crystal & space group & method & mean density of states in a window of roughly ±0.4 eV centred on E$_{F}$ [states/eV per atom] \\
\hline
hexagonal Ti-Cu-Al compound TiCu$_{3}$Al$_{2}$ & P6$_{3}$/mmc, hexagonal & DFT-HSE06 & 0.360 \\